Computed values

ion-pair dissociation of gaseous Te(SiH$_{3}$) into Te⁻ and SiH$_{3}$⁺ by electron impact by B2GP-PLYP-D3(BJ)//ωB97X-D3(BJ) (remark: not checked against measurements) → thermochemical threshold energy at 0 K 8.82 eV